Calculated properties

Crystal  System  Functional  Remark  Result
the reaction CH3C(C)(CH3)NH2* → CH3C(C)CH3* + NH2* on Rh(111)  -  harmonic transition-state theory on rev-vdW-DF2  this method missed its lab check on barriers  log10 of the forward rate constant in s⁻¹ at 200 °C 4.6; log10 of the forward rate constant in s⁻¹ at 300 °C 6.4; log10 of the forward rate constant in s⁻¹ at 400 °C 7.7; log10 k_b (s⁻¹ per site, unit coverages) at 300 °C 3.0
elementary step CH2NH2* + * → CH2* + NH2* on tetragonal MoSi2(112) with Si termination  -  harmonic transition-state theory on optB88-vdW//rev-vdW-DF2  the same calculation in rev-vdW-DF2 missed its lab check on barriers  log10 of the forward rate constant in s⁻¹ at 200 °C 3.2; log10 of the forward rate constant in s⁻¹ at 300 °C 4.9; log10 of the forward rate constant in s⁻¹ at 400 °C 6.1; log10 k_b (s⁻¹ per site, unit coverages) at 300 °C -3.9
Al(CH3)3_ads → Al(CH3)2_ads + CH3_ads on the Al/Sc-terminated (111) face of Al3Sc (areal density of preadsorbed Sc = 10.3 nm⁻²)  1.16 nm² cell  harmonic transition-state theory on rev-vdW-DF2  this method missed its lab check on clean surfaces' barriers; the surface itself rearranges; the program warned about an electronic state; the barrier may be too high, as the path starts above the reactants' lowest state; may be too fast, as any rise to the separated fragments isn't counted  log10 of the forward rate constant in s⁻¹ at 200 °C 8.5; log10 of the forward rate constant in s⁻¹ at 300 °C 9.4; log10 of the forward rate constant in s⁻¹ at 400 °C 10.0
*SiBr3CH3 → *SiBr2CH3 + *Br on TaSi2(10-12) (Si-terminated)  -  harmonic transition-state theory on optB88-vdW//rev-vdW-DF2  the same calculation in rev-vdW-DF2 missed its lab check on barriers  log10 of the forward rate constant in s⁻¹ at 200 °C 7.4; log10 of the forward rate constant in s⁻¹ at 300 °C 8.3; log10 of the forward rate constant in s⁻¹ at 400 °C 8.9; log10 k_b (s⁻¹ per site, unit coverages) at 300 °C -0.2; common logarithm of the reaction probability per molecule striking the surface from the gas at 300 °C -3.4
the reaction Al(CH3CH(CH2)CH3)Cl* → AlCl* + CH3CH(CH2)CH3* on Al-terminated RuAl(100)  -  harmonic transition-state theory on RPBE//rev-vdW-DF2  -  log10 of the forward rate constant in s⁻¹ at 200 °C 3.7; log10 of the forward rate constant in s⁻¹ at 300 °C 5.3; log10 of the forward rate constant in s⁻¹ at 400 °C 6.4; log10 k_b (s⁻¹ per site, unit coverages) at 300 °C 7.0
CHCCHCC(a) → CCHCC(a) + CH(a) on the ruthenium (0001) surface  -  harmonic transition-state theory on r²SCAN+rVV10//rev-vdW-DF2  the same calculation in rev-vdW-DF2 missed its lab check on barriers  log10 of the forward rate constant in s⁻¹ at 200 °C 0.6; log10 of the forward rate constant in s⁻¹ at 300 °C 2.8; log10 of the forward rate constant in s⁻¹ at 400 °C 4.4; log10 k_b (s⁻¹ per site, unit coverages) at 300 °C 2.1
H abstraction from adsorbed cyclo[CH(SiH)CHCHCHCH] giving adsorbed cyclo[CH(Si)CHCHCHCH] and adsorbed H on Ru/Si-terminated CsCl-type RuSi(110)  -  harmonic transition-state theory on optB88-vdW//rev-vdW-DF2  the same calculation in rev-vdW-DF2 missed its lab check on barriers  log10 of the forward rate constant in s⁻¹ at 200 °C 6.1; log10 of the forward rate constant in s⁻¹ at 300 °C 7.4; log10 of the forward rate constant in s⁻¹ at 400 °C 8.3; log10 k_b (s⁻¹ per site, unit coverages) at 300 °C 10.3
loss of a C atom from CH2C* to the Mo(111) surface, leaving CH2* + C*  -  harmonic transition-state theory on RPBE//rev-vdW-DF2  -  log10 of the forward rate constant in s⁻¹ at 200 °C 3.5; log10 of the forward rate constant in s⁻¹ at 300 °C 5.1; log10 of the forward rate constant in s⁻¹ at 400 °C 6.3; log10 k_b (s⁻¹ per site, unit coverages) at 300 °C 6.7
reaction AlH3(N(CH3)3)* → AlH2(N(CH3)3)* + H* on Al/Ni-terminated NiAl(110) precovered with 1.2 acac per nm²  1.64 nm² cell, acac: acetylacetonate  harmonic transition-state theory on RPBE//rev-vdW-DF2  may be too fast, as any rise to the separated fragments isn't counted  log10 of the forward rate constant in s⁻¹ at 200 °C 11.3; log10 of the forward rate constant in s⁻¹ at 300 °C 11.6; log10 of the forward rate constant in s⁻¹ at 400 °C 11.8; common logarithm of the reaction probability per surface collision from the gas phase at 300 °C, layer blocking not included 0.0
cyclo[CH(SiCl2)CHCHCHCH]* → cyclo[CH(SiCl)CHCHCHCH]* + Cl* on δ-Ni2Si(100) with Ni termination, lattice axes ordered b < a < c  -  harmonic transition-state theory on optB88-vdW//rev-vdW-DF2  the same calculation in rev-vdW-DF2 missed its lab check on barriers  log10 of the forward rate constant in s⁻¹ at 200 °C 9.9; log10 of the forward rate constant in s⁻¹ at 300 °C 10.4; log10 of the forward rate constant in s⁻¹ at 400 °C 10.7; log10 k_b (s⁻¹ per site, unit coverages) at 300 °C 10.7
cyclo[CCHCHCHCH](ads) → cyclo[CCCHCHCH](ads) + H(ads) on the Al-terminated (001) surface of θ-CuAl2  -  harmonic transition-state theory on r²SCAN+rVV10//rev-vdW-DF2  the same calculation in rev-vdW-DF2 missed its lab check on barriers; the surface itself rearranges  log10 of the forward rate constant in s⁻¹ at 200 °C -1.7; log10 of the forward rate constant in s⁻¹ at 300 °C 0.9; log10 of the forward rate constant in s⁻¹ at 400 °C 2.8; log10 k_b (s⁻¹ per site, unit coverages) at 300 °C 4.1
the reaction H2* → 2 H* on Si-terminated tetragonal WSi2(112)  -  harmonic transition-state theory on r²SCAN+rVV10//rev-vdW-DF2  the same calculation in rev-vdW-DF2 missed its lab check on barriers  log10 of the forward rate constant in s⁻¹ at 200 °C 3.8; log10 of the forward rate constant in s⁻¹ at 300 °C 4.8; log10 of the forward rate constant in s⁻¹ at 400 °C 5.4; log10 k_b (s⁻¹ per site, unit coverages) at 300 °C -3.0; common logarithm of the reaction probability per molecule striking the surface from the gas at 300 °C -6.5
the reaction Al(CH3)2BrCl* → Al(CH3)2Cl* + Br* on Al-terminated Al3Ti(110)  -  harmonic transition-state theory on optB88-vdW//rev-vdW-DF2  the same calculation in rev-vdW-DF2 missed its lab check on barriers  log10 of the forward rate constant in s⁻¹ at 200 °C 7.2; log10 of the forward rate constant in s⁻¹ at 300 °C 8.2; log10 of the forward rate constant in s⁻¹ at 400 °C 8.8
dissociation of adsorbed SiFCH3 into adsorbed SiCH3 and an adsorbed F atom on Si-terminated PtSi(011) (axes b < a < c)  -  harmonic transition-state theory on RPBE//rev-vdW-DF2  -  log10 of the forward rate constant in s⁻¹ at 200 °C 4.0; log10 of the forward rate constant in s⁻¹ at 300 °C 5.5; log10 of the forward rate constant in s⁻¹ at 400 °C 6.5; log10 k_b (s⁻¹ per site, unit coverages) at 300 °C 3.3
the reaction AlH(CH3)2Cl* + Ti(CH3)Cl2* → Ti(CH3)2Cl2* + AlH(CH3)Cl* on Al-terminated γ-TiAl(110)  -  harmonic transition-state theory on optB88-vdW//rev-vdW-DF2  the same calculation in rev-vdW-DF2 missed its lab check on barriers; a bond is so stretched that an adsorbate may be little more than its pieces; close to its periodic image, so may depend on the cell's size; a lower path, on which other bonds change too, may exist; the barrier may be far too high, as the path may not begin at the reactant's lowest pose; only an estimate, as no saddle converged  log10 of the forward rate coefficient in s⁻¹ per surface site at 200 °C, for unit coverages of the reactants 5.5; log10 of the forward rate coefficient in s⁻¹ per surface site at 300 °C, for unit coverages of the reactants 6.8; log10 of the forward rate coefficient in s⁻¹ per surface site at 400 °C, for unit coverages of the reactants 7.7
reaction cyclo[C(CHCH3)CCHCHCH]* → cyclo[C(CCH3)CCHCHCH]* + H* on Si-terminated NiSi2(111)  -  harmonic transition-state theory on RPBE//rev-vdW-DF2  -  log10 of the forward rate constant in s⁻¹ at 200 °C 2.1; log10 of the forward rate constant in s⁻¹ at 300 °C 4.0; log10 of the forward rate constant in s⁻¹ at 400 °C 5.4; log10 k_b (s⁻¹ per site, unit coverages) at 300 °C 5.7
the reaction SiIN(C(CH3)(NCH(CH3)2))(CH(CH3)2)* → iPr-amd* + SiI* on Ni/Si-terminated NiSi(111)  iPr-amd: N,N'-diisopropylacetamidinate  harmonic transition-state theory on RPBE//rev-vdW-DF2  the surface itself rearranges; the saddle has no imaginary mode on a rigid slab; the saddle is mainly another motion than the bond's breaking  log10 of the forward rate constant in s⁻¹ at 200 °C 12.6; log10 of the forward rate constant in s⁻¹ at 300 °C 12.6; log10 of the forward rate constant in s⁻¹ at 400 °C 12.7
the reaction Zn(Me-amd)(C2H5)* → Zn(C2H5)* + Me-amd* on Ir(111)  Me-amd: N,N'-dimethylacetamidinate  harmonic transition-state theory on r²SCAN+rVV10//rev-vdW-DF2  the same calculation in rev-vdW-DF2 missed its lab check on barriers; no saddle was found on the path  log10 of the forward rate constant in s⁻¹ at 200 °C 11.9; log10 of the forward rate constant in s⁻¹ at 300 °C 12.3; log10 of the forward rate constant in s⁻¹ at 400 °C 12.6; log10 k_b (s⁻¹ per site, unit coverages) at 300 °C 6.1; common logarithm of the reaction probability per molecule striking the surface from the gas at 300 °C 0.0
breakdown of Hf(NH2)(HI)I2 already adsorbed on Hf/N-terminated HfN(100) into Hf(NH2)I2* and HI*  -  harmonic transition-state theory on optB88-vdW//rev-vdW-DF2  the same calculation in rev-vdW-DF2 missed its lab check on barriers; the program warned about an electronic state; freeing the products takes more than this barrier; a reactant or product has no intact minimum  log10 of the forward rate constant in s⁻¹ at 200 °C 10.7; log10 of the forward rate constant in s⁻¹ at 300 °C 11.0; log10 of the forward rate constant in s⁻¹ at 400 °C 11.2
Pt(111): O2* → 2 O*  -  harmonic transition-state theory on RPBE//rev-vdW-DF2  -  log10 of the forward rate constant in s⁻¹ at 200 °C 9.6; log10 of the forward rate constant in s⁻¹ at 300 °C 10.3; log10 of the forward rate constant in s⁻¹ at 400 °C 10.7; log10 k_b (s⁻¹ per site, unit coverages) at 300 °C -3.7; common logarithm of the reaction probability per molecule striking the surface from the gas at 300 °C -6.7
CH3NCH* dissociation to CH3N* + CH* on Al3Ta(110)-Al  -  harmonic transition-state theory on rev-vdW-DF2  this method missed its lab check on barriers  log10 of the forward rate constant in s⁻¹ at 200 °C 3.3; log10 of the forward rate constant in s⁻¹ at 300 °C 4.9; log10 of the forward rate constant in s⁻¹ at 400 °C 6.1; log10 k_b (s⁻¹ per site, unit coverages) at 300 °C -0.7
bond scission in SiH3Cl* yielding SiH3* + Cl* on TiSi2(111) (Strukturbericht C54, Si-terminated, 8.8 preadsorbed Si* per nm²)  1.36 nm² cell  harmonic transition-state theory on RPBE//rev-vdW-DF2  the reactant is unbound in this method, so this means little  log10 of the forward rate constant in s⁻¹ at 200 °C 2.9; log10 of the forward rate constant in s⁻¹ at 300 °C 4.3; log10 of the forward rate constant in s⁻¹ at 400 °C 5.4